Simulation summary

r2SCAN+rVV10 predicts that the reaction O-H* + MoO2Cl2 → O-MoO2Cl* + HCl at a full inhibitor layer of trimethoxy(propyl)silane (bound by Si(nPr)(OMe)3 + H* → SiC5H13O2* + CH4O; 2.8 per nm²) on amorphous SiO₂ with 4.1 OH/nm² (surface cell area 1.45 nm²) (remark: one patch of a glass that a learned potential made; the slab has a lower form) has a transition-state Bader charge of the reacting O atom of -1.44 e, a transition-state Bader charge of the reacting H atom of 0.49 e, a transition-state Bader charge of the reacting Mo atom of 2.60 e and a transition-state Bader charge of the reacting Cl atom of -0.53 e. r2SCAN+rVV10 gives the reaction [C5H7O2]* + Mo(cht)(CO)3 → [C5H7O2]Mo(cht)(CO)2* + CO (Mo(cht)(CO)3 = tricarbonyl(cycloheptatriene)molybdenum) at a full inhibitor layer of acetylacetone (enol) (bound by Hacac + OH* → C5H7O2* + H2O; 3.6 per nm²) on amorphous Al₂O₃ with 7.2 OH/nm² (surface cell area 1.11 nm²) (remark: an unconfirmed saddle; one patch of a glass that a learned potential made; the slab has a lower form) a transition-state Bader charge of the reacting O atom of -1.24 e, a transition-state Bader charge of the reacting Mo atom of 1.45 e and a transition-state Bader charge of the reacting C atom of 1.10 e.